DFT (r2SCAN) run on Cu2IrGa (space group F-43m) finished: shortest Cu–Cu distance = 2.56 Å, minimum Cu–Ga interatomic distance = 2.56 Å, minimum Cu–Ir interatomic distance = 2.56 Å
DFT (r2SCAN) run on Y4Co3Zn (space group Pmm2) finished: shortest Co–Co distance = 2.26 Å, minimum Co–Zn interatomic distance = 2.48 Å, minimum Y–Co interatomic distance = 2.85 Å, minimum Y–Zn interatomic distance = 2.95 Å
DFT (r2SCAN) run on Ni8Al2Sn (space group C2/m) finished: shortest Ni–Ni distance = 2.39 Å, minimum Ni–Al interatomic distance = 2.42 Å, minimum Ni–Sn interatomic distance = 2.53 Å
DFT (r2SCAN) run on Y2Sc4S9 (space group P-3c1) finished: minimum Sc–S interatomic distance = 2.57 Å, minimum Y–S interatomic distance = 2.69 Å
r2SCAN+U run on LiMnF5 (space group Pmmn) finished: minimum Mn–F interatomic distance = 1.78 Å, minimum Li–F interatomic distance = 1.87 Å
DFT (r2SCAN) run on Hf3CSb (space group Cmcm) finished: minimum Hf–C interatomic distance = 2.28 Å, minimum Hf–Sb interatomic distance = 2.89 Å
r2SCAN+rVV10 run on RbKSnBr4 (space group I4mm) finished: minimum Sn–Br interatomic distance = 2.85 Å, minimum K–Br interatomic distance = 3.19 Å, minimum Rb–Br interatomic distance = 3.29 Å
DFT (r2SCAN) run on Ac3MnAlS7 (space group P63) finished: minimum Al–S interatomic distance = 2.21 Å, minimum Mn–S interatomic distance = 2.60 Å, minimum Ac–S interatomic distance = 2.97 Å
DFT (r2SCAN) run on RhPdZn6 (space group Fmmm) finished: shortest Zn–Zn distance = 2.61 Å, minimum Pd–Zn interatomic distance = 2.64 Å, minimum Rh–Zn interatomic distance = 2.64 Å
r2SCAN+rVV10 run on C10H10Ag3N3O12S2 (space group Pc) finished: minimum O–S interatomic distance = 1.46 Å, minimum Ag–O interatomic distance = 2.34 Å
DFT (r2SCAN) run on CaIrSiO6 (space group P-31c) finished: minimum Si–O interatomic distance = 1.79 Å, minimum Ir–O interatomic distance = 1.93 Å, minimum Ca–O interatomic distance = 2.36 Å
r2SCAN+U run on TlSrPuCl6 (space group P-31c) finished: minimum Pu–Cl interatomic distance = 2.74 Å, minimum Sr–Cl interatomic distance = 2.90 Å, minimum Tl–Cl interatomic distance = 3.23 Å